First-principles data

formula; system; method; remark; Zn 1s BE shift (initial state only) vs. mean Zn BE of the defect-free film [eV]; initial-state contribution to the Zn 1s binding energy shift, referenced to the same atom with no defect present [eV]
non-crystalline InGaZnO4 formed by cooling at 3 kelvin per picosecond; "Zn atom (bonded to 4 O; 3.77 Å from the defect) at interstitial H (charge -1; as H on metal; nearest metals Ga at 1.6 Å, In at 2.1 Å, Zn at 2.6 Å, Zn at 3.2 Å and Zn at 3.3 Å)"; r²SCAN; "not checked against measurements; a learned potential made the glass; usually not the lowest form at this charge; includes a lasting rearrangement of the glass; without the cell's charged background, about 0.2 eV higher per unit of positive charge; with the core hole its sign may differ"; 0.05; 0.13